formula, symmetry, case, method, remark, result
a free-standing (112) film of 8 cation layers cut from tetragonal (P42/nmc) Hf0.5Zr0.5O2, -, "indexed on a 3.6 × 3.6 × 5.2 Å cell, Hf and Zr in alternate planes, with 5 H2O taken up on each face per 37 Å² cell", one-shot HSE06 on r2SCAN+rVV10 orbitals and geometries, not checked against measurements; it may have no barrier to the lower form; only metastable, relative energy ΔE taking the bulk m-phase (P21/c) and isolated H2O at 0 K as zero -36.0 meV per cation
Mg-Si co-doped wurtzite AlN with 8.33% Mg and 8.33% Si on the cation sites, -, "uniform switching path through layered-hexagonal, (0001) film, ε_biax = -1%, one quasirandom Al40Mg4Si4N48 cell", HSE06 on r2SCAN+rVV10 geometries, not checked against measurements, energy barrier for polarization reversal 495.2 meV per formula unit
C on O's site with added H near the interface of amorphous HfO2 on amorphous InGaZn4O7, -, 6.2 Å into the amorphous InGaZn4O7 from interface 1, hybrid DFT (HSE06), one site in one model; one charge is only metastable; the glass itself may hold the carrier; includes a wider rearrangement of the stack; an unsure charge correction; this method missed its lab check, thermodynamic charge-state transition energy (+7/+5) measured from the valence band top of amorphous InGaZn4O7 3.18 eV
amorphous indium gallium zinc oxide with an atomic ratio of In:Ga:Zn = 1:2:1, -, "Ga atom (bonded to 4 O; 3.52 Å from the defect) at an O vacancy (charge +2; the missing O was bonded to 1 In, 1 Ga and 2 Zn; nearest metals Ga at 2.5 Å, In at 2.6 Å, Zn at 2.6 Å, Zn at 3.4 Å and Ga at 3.5 Å)", DFT (r2SCAN), "not checked against measurements; a learned potential made the glass; without the cell's charged background, about 0.2 eV higher per unit of positive charge; with the core hole its sign may differ", "initial-state Ga 1s core-level binding energy shift relative to the Ga average in the defect-free film 0.03 eV; Ga 1s BE shift (initial state only, same atom, defective minus pristine) 0.21 eV"
Si2Ti, Cmcm, "manganese diffusion by exchange with a vacancy, on the Ti site, paired with a V_Ti, axes a < c < b", PBEsol on r2SCAN geometries, the same calculation in r2SCAN missed its lab check; an upper bound, diffusion activation energy at constant vacancy concentration 4.52 eV
"S-for-anion substituted P42/nmc HfO2, 6.25% of the anion sites", -, Hf32O60S4 cell at its equilibrium lattice parameters, r2SCAN+rVV10, "not checked against measurements; the tetragonal cell is distorted, and is tetragonal only on average", short lattice constant of the pseudocubic cell 5.138 Å; second-longest pseudocubic lattice parameter 5.145 Å; pseudocubic long-axis length 5.284 Å
the aqueous cleavage of the Ge-Ge bond of GeH2(GeH3)-GeH3 (a cluster model of germanium) by HF2⁻, -, "6 further explicit waters, etchant at 1 mol/L, direct path with no adduct", PBE0-D3(BJ)/SMD//B3LYP-D4, this method missed its lab check, "Gibbs energy change ΔG for forming the prereaction complex from the separated reactants at 25 °C 26.3 kJ/mol; relative free energy of the post-cleavage intermediate carrying a new group on its center (25 °C, sum of isolated reactants set to zero) 147.9 kJ/mol; ΔG(separated reactants → TS2) at 25 °C (H transfer) 152.2 kJ/mol; G(product complex) − G(separated reactants) at 25 °C 53.2 kJ/mol"
the reaction cyclo[C(CH2CH2)CHCHCHCH]* → cyclo[C(CH2CH)CHCHCHCH]* + H* on Ir(100), -, -, optB88-vdW//rev-vdW-DF2, not checked against measurements, "surface reaction energy ΔE, each adsorbate in its own cell -0.41 eV"
(-111)-oriented monoclinic HfO2 after surface hydroxylation (2.3 × 10¹⁴ terminal and 2.3 × 10¹⁴ bridging OH groups/cm²), -, "O atom (bonded to C, and to 2 Hf of the surface) of intact adsorbed Cr(CO)6, coverage 0.76 × 10¹⁴ cm⁻²", PBEsol ΔSCF on r2SCAN+rVV10 geometries, "not checked against measurements; a bond of the surface opens; less sure, as electrons probably drifted into a level that the hole pulls down", ΔBE(O 1s) vs. O bonded to C in Cr(CO)6(g) -3.04 eV
chlorine outdiffusion at the copper (100) surface, -, "1.7 Cl per nm², outward diffusion, most stable site at 2.15–4.3 Å depth to most stable site on the surface", r2SCAN+rVV10 on rescaled rev-vdW-DF2 geometries, "not checked against measurements; metastable, as a structure with a displaced host atom lies over 1 eV lower; a lower route may have been missed; the saddle leads to a state with a displaced host atom", overall energy barrier without zero-point correction 0.10 eV
amorphous indium gallium zinc oxide with an atomic ratio of In:Ga:Zn = 3:2:1, -, "O atom (of a hydroxyl; neighbours Ga at 2.04 Å (which has 5 O), Zn at 2.19 Å (5 O), In at 2.21 Å (7 O); H at 0.974 Å; 0.97 Å from the defect) at interstitial H (charge +1; as a hydroxyl; nearest metals Zn at 2.3 Å, Ga at 2.4 Å, In at 2.6 Å, Ga at 3.0 Å and In at 3.0 Å)", HSE06 ΔSCF on r2SCAN geometries, "a learned potential made the glass; without the cell's charged background, about 0.2 eV higher per unit of positive charge", O 1s core-level shift (CLS) from the mean O binding energy in the pristine film 1.54 eV
NTa2, P-31m, "bromine interstitial defect, 1 bar Br2 atmosphere, in the absence of compound formation", RPBE on rescaled r2SCAN geometries, "not checked against measurements; the lowest interstitial has a host atom off its site, which may take a high barrier to reach; in the undisturbed crystal it would dissolve less, bind to vacancies more strongly and perhaps move faster; the small cell strains the interstitial, raising its energy", log₁₀ solubility of Br (Br/host atomic ratio) at 100 °C -111.6; log₁₀ solubility of Br (Br/host atomic ratio) at 400 °C -64.0; log₁₀ solubility of Br (Br/host atomic ratio) at 800 °C -42.0